Compound, Case, Method, Remark, Result
O adatom on Al/Rh-terminated RhAl(110) pre-dosed with Al(CH3) at 6.9 nm⁻², lateral cell area: 1.01 nm², optB88-vdW//rev-vdW-DF2, the same calculation in rev-vdW-DF2 missed its lab check on clean surfaces; an adsorbed state may be short-lived, formation energy with H2O(g) and H2(g) as reference states 0.48 eV; ΔE_ads relative to the clean surface (positive = weaker adsorption) 1.21 eV
O interstitial near the amorphous Al2O3/amorphous In3GaZn2O8 interface, "amorphous Al2O3 layer, 1.3 Å away from interface 1, bonded to 2 oxygen when the charge is +2 and to 3 aluminum when it is -2, Fermi level at the top of the valence band of amorphous In3GaZn2O8, with respect to O2 molecules", HISS, one site in one model; the defect moves or rebonds away from this site; its depth differs with its charge; not checked against measurements, E_form(q = -1) 4.49 eV; E_form(q = -2) 6.25 eV
"oxygen interstitial defect in a-Ga-Zn-O, Ga/Zn = 5/1", "at a site where it rests at charge 0 as a peroxide ion, with O bonded to Ga at 1.89 Å, and O bonded to Ga at 1.93 Å, Ga at 1.96 Å, Fermi level at the conduction band minimum, against ½O2", DFT (r2SCAN), "a learned potential made the glass; not checked against measurements, and a related check on crystals missed; a single hole may be bound too weakly; one site in one model; a lower form of another sort isn't counted", "E_form, charge state -1 -0.10 eV"
Al(CH3CH(CH2)CH3)(CH2CHCH2) adsorbed on Al-terminated Ni2Al3(10-11), -, optB88-vdW//rev-vdW-DF2, the same calculation in rev-vdW-DF2 missed its lab check, formation energy E_f with respect to solid aluminum and gaseous CH4 and H2 3.71 eV